Computed values

- clean a-InGaZnO4 slab, Si atom (bonded to 4 F, and to 2 O of the surface) of intact adsorbed SiF4, surface coverage 0.86 nm⁻²: PBEsol ΔSCF on r2SCAN+rVV10 geometries (remark: not checked against measurements; one small patch, and a learned potential made the glass) Si 2p3/2 core-level shift with respect to Si bound to 4 F atoms in gaseous SiF4 -2.66 eV
- aqueous equilibrium [Ce(H2O)9]⁴⁺ + C4H4O6²⁻ ⇌ [Ce(C4H4O6)(H2O)6]²⁺ + 3 H2O, ligand, in any protonation state: L-tartrate: PBE0-D3(BJ)/SMD//B3LYP-D4 with no outer waters (remark: the same calculation in ωB97M-V/SMD missed its lab check; the method's mean absolute error on like measurements is 8.8 log units) log₁₀ K_bind (25 °C) 27.2
- O_i in a-Ga-Zn-O (Ga:Zn = 1:2), EF = Ec, μ = ½E(O2), O_a–O_b peroxo species when q = 0, r(O_a–Ga) = 1.89 Å, r(O_a–Zn) = 2.03 Å, r(O_b–Zn) = 2.05, 2.23, 2.24 Å: HSE06 (relaxed in HSE06) (remark: a learned potential made the glass; not checked against measurements, and a related check on crystals missed; one site in one model) formation energy in charge state 0 0.64 eV, formation energy in charge state -1 -0.61 eV, formation energy in charge state -2 -2.13 eV
- H loss from adsorbed Mo(NH2)F3 to give Mo(NH)F3* and H* on β-Mo2N(001) with Mo/N termination: harmonic transition-state theory on r2SCAN+rVV10//rev-vdW-DF2 (remark: the same calculation in rev-vdW-DF2 missed its lab check on barriers; the program warned about an electronic state) log10(k_rev/s⁻¹) at 300 °C, per site at unit coverages 1.2
- gaseous Y(NH2)2⁺, singlet, cation of: diamidoyttrium: ωB97X-D3(BJ) ZPE 1.339 eV, minimum harmonic frequency ω_min 136 cm⁻¹, highest normal-mode frequency (harmonic) 3596 cm⁻¹
- Si(NH2)3-NHSiH3 + H3O⁺ acid hydrolysis reaction in water (Si–N cleavage, silicon nitride cluster model), associative pathway, 3 additional explicit waters, etchant concentration 1 mol/L: r2SCAN-D4/SMD//B3LYP-D4 (remark: this method missed its lab check) Gibbs energy change ΔG for forming the prereaction complex from the separated reactants at 25 °C -26.7 kJ/mol, G(TS1) − G(separated reactants) for Si–O formation at 25 °C -4.4 kJ/mol, Gibbs free energy at 25 °C of adduct intermediate Int1 referenced to the infinitely separated reactants -25.6 kJ/mol, ΔG(TS2, 3 H transfers) vs. separated reactants at 25 °C -16.6 kJ/mol, Gibbs free energy of the second intermediate (adduct) relative to the separated reactants at 25 °C -80.4 kJ/mol, free energy of the Si–O bond-forming transition state TS3 relative to the isolated reactants at 25 °C -25.7 kJ/mol
- a-InGaZnO (In:Ga:Zn = 2:1:1), O atom (neighbours Ga at 1.92 Å (which has 4 O), In at 2.11 Å (5 O), In at 2.17 Å (5 O), In at 2.27 Å (6 O)), no defects, quench #5: r2SCAN ΔSCF (remark: not checked against measurements; a learned potential made the glass) O 1s core-level binding energy shift relative to the O average in the defect-free film 0.54 eV
- otherwise clean Al0.25Ga0.75N(10-10), reaction H* + H* → H2(g) (recombinative desorption) at two bonded surface atoms (Ga-H and N-H), 1.29 nm² cell: rev-vdW-DF2//r2SCAN+rVV10 (remark: r2SCAN+rVV10 missed its lab check on barriers; one random arrangement of the alloy) ΔE‡ 2.41 eV, reverse activation barrier measured from the adsorbed final state 0.74 eV
- model 2 of the SiO2/Si(001) interface, O atom (bonded to 2 Si at 1.62 to 1.64 Å with an angle of 130°; 2.6 Å from the defect's centre; 0.2 Å into the Si from the interface) at interstitial H (charge 0; spin moment 1 μB; 1.9 Å into the Si from the interface) in a stack: PBEsol ΔSCF on HSE06 geometries (remark: atoms' shifts narrowly missed their lab check; one small model of the interface) initial-state O 1s binding energy shift relative to the same atom in the defect-free structure -0.17 eV, final-state contribution to the O 1s core-level shift relative to the same atom without the defect 0.06 eV
- gaseous quartet Rh(NH2NH)F5: ωB97X-D3(BJ) (remark: a species has a lower, rearranged form; a species is a high-lying quartet, not what would really form) dipole moment μ 8.55 D
- ZrO2 (Pca2₁) doped with Ce at 9.38% of the cation sublattice, zero external stress, random alloy modelled by one Zr29Ce3O64 SQS: DFT-LDA direction-averaged clamped-strain static permittivity 27.0, εa at fixed strain (static, long axis) 22.7, static dielectric constant along b at fixed strain 28.4, static k value along the polar c axis at fixed strain 29.9
- bare copper(111), reaction BuPO3H2 → O2P(OH)Bu* + H* (by O-H scission; BuPO3H2 = butylphosphonic acid), surface cell area 1.48 nm²: r2SCAN+rVV10 (remark: not checked against measurements) energy of the adsorbed products relative to the separated reactants, with surface annealing -1.81 eV
- aqueous cleavage of the Ge-Ge bond of GeH3-GeH3 (a cluster model of germanium) by HF2⁻, reactants plus 3 explicit H2O, etchant conc. 1 M, direct non-adduct route: r2SCAN-D4/SMD//B3LYP-D4 (remark: this method missed its lab check; rough, as its top isn't a saddle; ωB97M-V's barriers for Ge and SiGe are far above those from measured etch rates) largest free energy barrier at 25 °C measured from the reactants or any preceding minimum 148.4 kJ/mol, base-10 logarithm of the per-bond Eyring rate in s⁻¹ at 25 °C and an etchant concentration of 1 mol L⁻¹ -13.2
- gaseous BBr3, name: boron tribromide: ωB97M-V//ωB97X-D3(BJ) vertical ionization potential 10.58 eV, AIE 10.37 eV
- bixbyite In2O3 [Ia-3], Co_In defect, S6 site of the In sublattice, no net charge: GGA-PBEsol Co–O distance to the 6 nearest O neighbors 1.97 Å, stretching force constant between cobalt and each of its 6 nearest oxygen atoms 3.0 eV/Å²
- bare tungsten(110), reaction [C2H5O]* + HfCp2Me2 → Me* + [C2H5O]Hf(C5H5)2Me (HfCp2Me2 = bis(cyclopentadienyl)dimethylhafnium) at a full inhibitor layer of ethanol (bound by EtOH → C2H5O* + ½ H2; 6.7 per nm²), less one molecule per cell,, surface cell area 1.48 nm²: rev-vdW-DF2//r2SCAN+rVV10 (remark: not checked against measurements; a higher saddle may lie on the way; an inhibitor lifts off the surface, over an unknown barrier; includes a rearrangement of the surface; the reference layer relaxed to a lower form; the top may be a constrained point on the way into the layer) saddle-point energy relative to the isolated reactants 1.89 eV
- Gd-doped wurtzite GaN with Gd on 33.3% of cation sites, (0001) thin film under +1% biaxial strain, one quasirandom Ga32Gd16N48 supercell, monodomain state: DFT-LDA (remark: not checked against measurements) piezoelectric tensor component e33 1.91 C/m², piezoelectric tensor component e31 -0.65 C/m², piezoelectric tensor component e15 -0.31 C/m², effective thin-film piezoelectric coefficient e31,f -1.67 C/m²
- gaseous SiH2(NEt2)2, name: bis(diethylamino)silane (BDEAS): PBE0-D3(BJ)//ωB97X-D3(BJ) (remark: not checked against measurements) vertical ionization potential 7.51 eV, AIE 7.30 eV
- B-doped wurtzite Al0.67Sc0.33N with B on 8.33% of cation sites, (0001) film, -2% biaxial strain, Al28Sc16B4N48 SQS cell, homogeneous polarization switching via the h-BN-like structure: HSE06 on r2SCAN+rVV10 geometries (remark: not checked against measurements) ferroelectric switching barrier 297.7 meV per formula unit
- elementary step CH3OH* → CH3* + OH* on NiAl(110) with mixed Al/Ni termination: harmonic transition-state theory on rev-vdW-DF2 (remark: this method missed its lab check on barriers; a structure isn't fully relaxed) base-10 logarithm of the forward reaction rate constant in s⁻¹ at 200 °C 1.1, base-10 logarithm of the forward reaction rate constant in s⁻¹ at 300 °C 3.4, base-10 logarithm of the forward reaction rate constant in s⁻¹ at 400 °C 5.0, log10(k_rev/s⁻¹) at 300 °C, per site at unit coverages -0.7, log10 of the reaction probability per gas-surface collision at 300 °C -6.6
- one Rh atom on free-standing monolayer 1T-PtS2 with two S vacancies, one in each face and as close as they can be, at the transition state for passing through: r2SCAN+rVV10 vertical distance from the sheet midplane 0.87 Å, QB(Rh) 0.25 e, Hirshfeld-partitioned spin magnetization on Rh 0.56 Bohr magnetons, total magnetic moment 1 Bohr magnetons, nearest-neighbor Rh–S distance 2.27 Å, nearest-neighbor Rh–Pt distance 2.52 Å
- Sb substituting for Si at the Σ5 (310)[001] symmetric tilt grain boundary in fluorite CoSi2, one solute atom per 0.89 nm²: RPBE (remark: not checked against measurements; the host has moments that may be an artifact; the fracture surfaces are metastable) free-surface minus interface segregation energy per solute atom (Rice-Wang, negative = embrittling), with the most stable site on either fracture surface -1.86 eV
- Ga2O3 in the amorphous state, Ga atom (bonded to 4 O at 1.82 to 2.00 Å), no defects, quench #4: r²SCAN (remark: such values missed their lab check; a learned potential made the glass) ⁷¹Ga quadrupole coupling constant (C_Q) 25.8 MHz, electric field gradient asymmetry parameter 0.50
- C11b WSi2(110) / 4 atomic planes of hcp Ru(0001) / C11b WSi2(110) junction, layers bottom-up, 1:3:1 surface cells, max. strain 2.5%, close-packed directions parallel: r²SCAN (remark: this method missed its lab check; an idealized interface; a lower structure may exist) ideal work of adhesion between the ruthenium layer and the WSi2 above it 4.83 J/m^2